Calculated properties

At the r2SCAN+SOC level, a (100)-oriented orthorhombic La₂SnSe₅ surface (#55) (12.1 Å film) shows a work function Φ of 5.48 eV. According to r²SCAN, triclinic Bi₂I₅Br (#1) has a calculated bandgap of 2.74 eV. At the HSE06 level, Gaᵢ⁰ in tetragonal In₆GaBi (#123) (32-atom cell) shows a D(E) averaged from about 0.4 eV below to about 0.4 eV above EF of 0.396 states/eV per atom. According to PET-MAD-S 1.6 (machine-learned potential), a (112̄0)-oriented hexagonal In₂PAs surface (#187) (3.9 Å film) has a surface energy per unit area of 0.24 J m-2. According to LAK, Hᵢ⁰ in rhombohedral MgIn₂HfO₆ (#146) (40-atom cell, from the pure elements) (remark: doubtful: it includes the strain energy of another functional's geometry) has a formation energy of 2.05 eV. According to r²SCAN, a (101̄0)-oriented trigonal Ti₃Pd₄In₂ surface (#164) (7.7 Å film) has a work function Φ of 4.23 eV. According to r2SCAN+rVV10, orthorhombic LaY₃PtCu₃ (#25) has a D(E) averaged from about 0.4 eV below to about 0.4 eV above EF of 0.741 states/eV per atom and a mixing enthalpy with respect to Pmm2 Y₄PtCu₃ and Pmm2 La₄PtCu₃ of 9.267 meV/atom. According to GGA-PBEsol, monoclinic Ti₄Si₃Ge (#10) has a bulk modulus B of 135 GPa. At the HSE06 level, Cd substituting for Na in Na2ThAg2Se4 (C2/m) (1 in 8) (remark: doubtful: a hybrid seldom loses a moment, so this one has probably kept a false state from its start) shows a calculated largest Eg near the Fermi energy of 1.141 eV, a calculated gap between the highest occupied and lowest unoccupied levels of 0.000 eV, a M_tot per cell of 0.000 Bohr magnetons and a largest atomic spin magnetic moment of 0.000 Bohr magnetons. At the MS-PBEl level, a (100)-oriented tetragonal LaScIn surface (#129) (9.4 Å film) shows a work function Φ of 2.82 eV. According to r²SCAN, the (10-10) surface of CoAl6Ge2 (P-62m) (11.5 Å film) has a surface energy per unit area of 0.77 J m-2. According to GGA-PBEsol, monoclinic LiSbO₂ (#11) has a bulk modulus B of 22 GPa.